Calculated properties

Within SevenNet-0 (machine-learned potential), Pb3Ga2O6 in I4/mmm is found to have an E_form of -1.33 eV per atom.
OsRuFe₂P₈ in C2/m was studied in DFT-LDA (remark: doubtful: it includes the strain energy of another functional's geometry), where its E_form equals -0.66 eV per atom.
Within r2SCAN+rVV10, Ni₃Ag₃Sn₂ in P-6m2 is found to have an E_form of 0.11 eV per atom.
Within MACE-MPA-0 (machine-learned potential), TaRhNi₂ in I-4m2 is found to have an E_form of -0.42 eV per atom.
Within r²SCAN, In3Al3P5Bi in Cm is found to have an E_form of -0.40 eV per atom.
Within OFR2, Zr₄NiCu in P4/mmm is found to have an E_form of -0.20 eV per atom.
Within GGA-PBEsol, K₂ThSnSe₃S in Pm is found to have an E_form of -1.32 eV per atom.
Ti₂SiN in R3m was studied in PBEsol+SOC (remark: doubtful: it includes the strain energy of another functional's geometry), where its E_form equals -1.36 eV per atom.
Within BEEF-vdW, Ca₁₀CuAg in I4/mmm is found to have an E_form of -0.07 eV per atom.
silver orthothiophosphate in Pmn2₁ was studied in MACE-MPA-0 (machine-learned potential), where its E_form equals -0.19 eV per atom.
Within GGA-PBEsol, GeSb₃ in R-3m is found to have an E_form of 0.08 eV per atom.
PbBe₄SSe₄ in I-4m2 was studied in r²SCAN, where its E_form equals -0.79 eV per atom.
Within RPA@r2SCAN, Ba₂PtH₄ in I4/mmm is found to have an E_form of -0.65 eV per atom.
V₅Fe₂Ru in Cmmm was studied in r²SCAN (remark: doubtful), where its E_form equals -0.17 eV per atom.
Within HSE, distrontium stannate in P2₁/m (remark: doubtful: it includes the strain energy of another functional's geometry) is found to have an E_form of -2.25 eV per atom.
Mg₂Cl₃Br in Pmm2 was studied in PET-OMat-S+D3(BJ) (machine-learned potential), where its E_form equals -1.94 eV per atom.
NiRhAl₂ in I-4m2 was studied in HSE, where its E_form equals -0.82 eV per atom.
Pt₅Ge in C2/m was studied in AM05 (remark: doubtful: it includes the strain energy of another functional's geometry), where its E_form equals -0.15 eV per atom.
GaAlS₂ in Pnma was studied in PET-OMat-S (machine-learned potential), where its E_form equals -0.78 eV per atom.
Within r²SCAN, Mg5Se3Te2 in Imm2 is found to have an E_form of -1.29 eV per atom.
Within GAM, CdHg₂Te₂Se in Cmc2₁ is found to have an E_form of -0.18 eV per atom.
Within r2SCAN-L, CaLaRu₄P₄ in Cmmm is found to have an E_form of -0.99 eV per atom.
AuCuGa2Te4 in I-42m was studied in DFT-LDA, where its E_form equals -0.09 eV per atom.
Within PET-OMat-S (machine-learned potential), Pd₂AuIn₂ in P3m1 is found to have an E_form of -0.40 eV per atom.